PbMgS2 in R-3m by DFT (r2SCAN) → calculated band-gap energy 1.11 eV
PtSSe, isolated sheet, +0.8% biaxial strain in its plane by MS2 → calculated band-gap energy 1.76 eV
SnPbSTe in R3m by rev-vdW-DF2 → calculated band-gap energy 0.15 eV
Cu2GaScSe4 in I-4 by HSEsol → calculated band-gap energy 2.07 eV
Ag2LiScBr6 in Fm-3m, at 6 GPa by DFT-PBE → calculated band-gap energy 0.71 eV
InAlN2 in Pmc2_1, +2.4% biaxial strain in the (001) plane by BLYP → calculated band-gap energy 1.34 eV; vs experiment: Al0.5In0.5N (alloy, wurtzite, P63mc): optical gap = 2.56 eV (film, sputtered on sapphire, degenerate n-type 10^20-10^21 cm-3, Burstein-Moss shifted)
HgPtF6 in R-3m, on the lattice of PbPtF6 by PBE0@PBE → calculated band-gap energy 2.67 eV
Cd3HgS4 in P3m1 by DFT (r2SCAN) → calculated band-gap energy 0.94 eV
Pd2GeSi in P2_1/m, +0.75% uniaxial strain along [010] by LAK → calculated band-gap energy 0.00 eV
Zr2S3Se in P3m1, on the lattice of Sn2S3Se by PBE+rVV10L → calculated band-gap energy 0.60 eV
PbSnO2 in P4mm, -2% uniaxial strain along [001] by GLLB-SC → calculated band-gap energy 1.34 eV
Mg2PdZn in P4/mmm, -0.5% uniaxial strain along [001] by DFT (LDA) → calculated band-gap energy 0.00 eV